Ge hopping along Si⁴⁺-N(for O)-Si⁴⁺ in amorphous SiO2, model G (across 21: Si-O-Si 130°) was studied in r2SCAN (CP2K, relaxed), where its reaction energy of the hop equals -2.04 eV and its hopping barrier equals 0.16 eV. Within PET-MAD (a learned potential, unrelaxed), the As-on-Si substitution with 6 Ti and 1 Si neighbours in the film of the a-Ti0.50Si0.50-on-Si contact (site 4, sample 6) is found to have an energy change on segregation from the bulk of -0.788 eV. Within PET-MAD (a learned potential), an atom of phosphorus moving along Ge–O–Si⁴⁺ at the interface between Si(110) and SiO2 (model A, strained by +4.4%, germanium occupying a Si²⁺ position, crossing bridge 32 with a Si–O–Si bond angle of 157 degrees) is found to have a reaction energy of the hop of 0.542 eV and a hopping barrier of 0.816 eV. the Ru (10-14) grain boundary with substitutional C at the tight site was studied in r2SCAN (our DFT code, on a learned potential's structure), where its specific grain boundary resistance equals 0.7564 fΩ m². Within r2SCAN (VASP, relaxed), sample 4 of the contact of amorphous Ti0.33Si0.67 on silicon with Si replaced by In at plane 5, site 4 (4 Si neighbours) is found to have an energy change on segregation from the bulk of -0.183 eV, a ΔΦ_Bn of 0.772 eV and a volume increase due to the dopant of 6.76 Å^3. an O adlayer on a monolayer Cu film on the Os(0001) substrate was studied in PET-MAD (a learned potential), where its ΔE_ads(O, θ = 1/4 ML) equals -3.00 eV, its differential O adsorption energy from 1/4 to 1/2 ML equals -2.08 eV, its differential O adsorption energy from 1/2 to 1 ML equals -0.721 eV and its ω_⊥ of adsorbed O at θ = 1/4 ML equals 404 1/cm. Cu Σ13(320) GB (×2 cell) + C_i (site 1) + S_i (site 3) + C_Cu (loose site) was studied in r2SCAN (our DFT code, on a learned potential's structure), where its specific grain boundary resistance equals 0.8873 fΩ m². Within CCSD(T) at the basis limit, the reaction of H3Si–OH with HF and CH3OH is found to have an energy barrier of 0.026 eV and an energy of products relative to reactants of -0.439 eV.